Computed values

| compound | space group | system | functional | remark | result | expt. |
|---|---|---|---|---|---|---|
| Ru3Mn | P4/mmm | constrained to the MnNi3 lattice | PBEsol | - | DOS near E_F (about ±0.4 eV) 0.992 states/eV per atom; largest atomic spin magnetic moment 0.883 Bohr magnetons | - |
| Ta2Mo2Se5Te3 | P3m1 | - | PBE+D3(BJ) | doubtful | DOS near E_F (about ±0.4 eV) 0.422 states/eV per atom; spin polarization P close to the Fermi level -4.76 %; largest atomic spin magnetic moment 0.274 Bohr magnetons | - |
| AlB2Sb3 | P3m1 | - | r2SCAN | - | DOS near E_F (about ±0.4 eV) 0.322 states/eV per atom | - |
| FeZn13 | C2/m | - | LDA | - | DOS near E_F (about ±0.4 eV) 0.301 states/eV per atom | - |
| CrTa3C2 | P63/mmc | - | PBE | - | DOS near E_F (about ±0.4 eV) 0.585 states/eV per atom | - |
| AgAu3O8 | Amm2 | - | rev-vdW-DF2 | - | DOS near E_F (about ±0.4 eV) 0.328 states/eV per atom | - |
| Al5InN3As3 | P3m1 | - | rSCAN | - | DOS near E_F (about ±0.4 eV) 0.169 states/eV per atom | - |
| W5GeSi9 | Fmm2 | -0.8% uniaxial strain along [010] | PBE | doubtful: the average over energy may be far from the value at the Fermi level itself, and can even change the other way | DOS near E_F (about ±0.4 eV) 0.150 states/eV per atom | - |
| NbTa2N3 | P3 | under uniaxial strain of -1.6% in the [11-20] direction | PBEsol | doubtful: the average over energy may be far from the value at the Fermi level itself, and can even change the other way | DOS near E_F (about ±0.4 eV) 0.123 states/eV per atom | - |
| MnPdSb | I-4m2 | - | PBE | not the ground state | DOS near E_F (about ±0.4 eV) 0.462 states/eV per atom; largest atomic spin magnetic moment 4.000 Bohr magnetons | MnPdSb (half-Heusler, F-43m): ordered moment 3.95 μB (for Mn, spin moment only, XMCD sum rules) |
| Al7Co3Ti6 | Pmm2 | under an applied pressure of 10 GPa | PBE | - | DOS near E_F (about ±0.4 eV) 0.872 states/eV per atom; largest atomic spin magnetic moment 0.000 Bohr magnetons | - |
| Fe3Cu3SSe5 | P3m1 | +2% equibiaxial strain in (0001) | rev-vdW-DF2 | - | DOS near E_F (about ±0.4 eV) 0.746 states/eV per atom; spin polarization P close to the Fermi level -25.40 %; largest atomic spin magnetic moment 3.105 Bohr magnetons; total energy per atom referenced to zero strain 6.196 meV atom⁻¹; mean in-plane normal stress in the tension-positive convention 2.656 GPa | - |
| CuInO | Cmme | - | PBEsol | - | DOS near E_F (about ±0.4 eV) 0.169 states/eV per atom | - |
| TiWHf2O8 | Pm | -1.6% equibiaxial strain in (001) | r2SCAN | - | DOS near E_F (about ±0.4 eV) 0.263 states/eV per atom; spin polarization P close to the Fermi level 61.89 %; largest atomic spin magnetic moment 0.900 Bohr magnetons | - |
| Fe7Rh4Ni3 | Pm | - | PBE | - | DOS near E_F (about ±0.4 eV) 1.063 states/eV per atom; spin polarization P close to the Fermi level -6.74 %; largest atomic spin magnetic moment 2.646 Bohr magnetons | - |
| Nb2CN | P4/mmm | - | PBEsol | - | DOS near E_F (about ±0.4 eV) 0.432 states/eV per atom | - |
| Ti8Li3O16 | P-4m2 | - | PBEsol | - | DOS near E_F (about ±0.4 eV) 0.287 states/eV per atom | - |
| cobalt monoaluminide (CoAl) | R-3m | alternating spin-up and spin-down (0001) planes | PBE | - | DOS near E_F (about ±0.4 eV) 0.872 states/eV per atom; largest atomic spin magnetic moment 0.788 Bohr magnetons; total energy with respect to the ferromagnetically initialised solution -8.27 meV per Co atom | - |
| Ni4PtSi10 | R-3m | - | revPBE | - | DOS near E_F (about ±0.4 eV) 0.299 states/eV per atom | - |
| V2ZrHfO8 | C222 | constrained to the HfZrSi2O8 lattice | PBEsol | - | DOS near E_F (about ±0.4 eV) 0.389 states/eV per atom; spin polarization P close to the Fermi level 85.22 %; largest atomic spin magnetic moment 0.918 Bohr magnetons | - |
| GeSi11C2 | R3m | +1.2% equibiaxial strain in (0001) | TPSS | - | DOS near E_F (about ±0.4 eV) 0.093 states/eV per atom | - |
| BiIn3Ni8 | P-6m2 | - | RPBE | - | DOS near E_F (about ±0.4 eV) 0.753 states/eV per atom | - |
| KSb2 | C2/m | - | PBEsol | - | DOS near E_F (about ±0.4 eV) 0.365 states/eV per atom | - |
| HfWO4 | P2/c | - | PBE | doubtful: the average over energy may be far from the value at the Fermi level itself, and can even change the other way | DOS near E_F (about ±0.4 eV) 0.228 states/eV per atom | - |
| AuMgP | Pnma | - | PBEsol | - | DOS near E_F (about ±0.4 eV) 0.163 states/eV per atom | - |
| Au8Ca3 | Im-3m | under an applied pressure of 1.5 GPa | r2SCAN | - | DOS near E_F (about ±0.4 eV) 0.383 states/eV per atom | - |
| PdSe | P42/m | -3.6% uniaxial strain along [110], other dimensions held | RPBE | - | DOS near E_F (about ±0.4 eV) 0.196 states/eV per atom | - |
| PtSiCSn | P3m1 | - | rVV10 | - | DOS near E_F (about ±0.4 eV) 0.346 states/eV per atom | - |
| NbWV2O8 | P2/m | -1% uniaxial strain along [100] | PBE | - | DOS near E_F (about ±0.4 eV) 0.502 states/eV per atom; spin polarization P close to the Fermi level 69.78 %; largest atomic spin magnetic moment 1.645 Bohr magnetons; total energy per atom referenced to zero strain 0.555 meV atom⁻¹; stress along the uniaxial loading direction (positive for tension) -1.447 GPa | - |
| Al11W2Ti3 | P4mm | - | PBE | doubtful: the average over energy may be far from the value at the Fermi level itself, and can even change the other way | DOS near E_F (about ±0.4 eV) 0.416 states/eV per atom | - |
| Ru6Rh7Co | P3m1 | +1% biaxial strain in the (0001) plane | PBE | - | DOS near E_F (about ±0.4 eV) 1.240 states/eV per atom; spin polarization P close to the Fermi level -1.17 %; largest atomic spin magnetic moment 1.538 Bohr magnetons; total energy per atom referenced to zero strain 4.398 meV atom⁻¹; mean in-plane normal stress in the tension-positive convention 5.170 GPa | - |
| gadolinium monosulfide (GdS) | Fm-3m | +1.5% equibiaxial strain in (11-20) | PBEsol | - | DOS near E_F (about ±0.4 eV) 0.915 states/eV per atom; largest atomic spin magnetic moment 6.721 Bohr magnetons; total energy per atom referenced to zero strain 4.967 meV atom⁻¹; mean in-plane normal stress in the tension-positive convention 2.488 GPa | - |